First-principles data

mTASK run on CuScSeTe (space group R3m), -4.5% uniaxial strain along [11-20], other dimensions held finished: theoretical smallest direct gap = 1.125 eV
r2SCAN run on Hg2Cd3Te5 (space group Imm2) finished: theoretical smallest direct gap = 0.388 eV
HISS run on Li2GeF6 (space group P321) finished: theoretical smallest direct gap = 10.43 eV
PBE0@PBE run on RbKBrI (space group P4/mmm), +1.6% biaxial strain in the (110) plane finished: theoretical smallest direct gap = 5.817 eV
r²SCANh run on Sn2RbCsO3 (space group R-3m), +2.4% shear strain between [1-100] and [0001] finished: theoretical smallest direct gap = 1.909 eV
HSE06 run on K4Ta3NbO12 (space group Im-3m), -1% biaxial strain in the (111) plane finished: theoretical smallest direct gap = 3.367 eV, energy relative to the unstrained cell = 3.323 meV/atom, mean in-plane stress, positive in tension = -3.963 GPa
HSE06+D3(BJ) run on ScHBrI (space group P3m1) finished: theoretical smallest direct gap = 3.172 eV
r²SCAN0 run on Sn3Pt2S7Se3 (space group P3m1) finished: theoretical smallest direct gap = 2.616 eV